trigonal ZnRu$_{2}$O$_{6}$ [P321]; r2SCAN meta-GGA; minimum Ru–O interatomic distance: 1.91 Å; minimum Zn–O interatomic distance: 2.02 Å
Pd3Zn [I4/mmm]; r2SCAN meta-GGA; smallest palladium–palladium separation d$_{min}$: 2.73 Å; minimum Pd–Zn interatomic distance: 2.73 Å
V2MoAl [P4/mmm]; r2SCAN meta-GGA; minimum V–Al interatomic distance: 2.66 Å; minimum V–Mo interatomic distance: 2.66 Å
tetragonal SrCuAsF [P4/nmm]; r2SCAN meta-GGA; minimum Cu–As interatomic distance: 2.43 Å; minimum Sr–F interatomic distance: 2.48 Å
β-CsPbIBr$_{2}$; r2SCAN+rVV10; minimum Pb–Br interatomic distance: 2.98 Å; minimum Pb–I interatomic distance: 3.18 Å; minimum Cs–Br interatomic distance: 3.76 Å
trigonal RhIr$_{2}$ [P-3m1]; r2SCAN meta-GGA; smallest iridium–iridium separation d$_{min}$: 2.70 Å; smallest rhodium–rhodium separation d$_{min}$: 2.71 Å
Sc2Pt3AuSi4 [P-4m2]; r2SCAN meta-GGA; minimum Pt–Si interatomic distance: 2.32 Å; minimum Au–Si interatomic distance: 2.49 Å; minimum Sc–Si interatomic distance: 3.08 Å
monoclinic K$_{3}$Ta$_{2}$BS$_{11}$ [Cc]; r2SCAN+rVV10; minimum B–S interatomic distance: 1.81 Å; smallest sulfur–sulfur separation d$_{min}$: 2.07 Å; minimum Ta–S interatomic distance: 2.21 Å; minimum K–S interatomic distance: 3.16 Å